crystal, symmetry, functional, remark, enthalpy of mixing ΔH_mix from the Pm-3m end members BaSr3O4 and BaCa3O4 [meV/atom]
BaSrCa2O4, P4/mmm, rigid-ion Morse (force field), doubtful: the cell and its end members may not have kept one structure, 20.75
BaSr2CaO4, P4/mmm, r2SCAN+D3(BJ)-ATM, doubtful: the cell and its end members may not have kept one structure, 15.88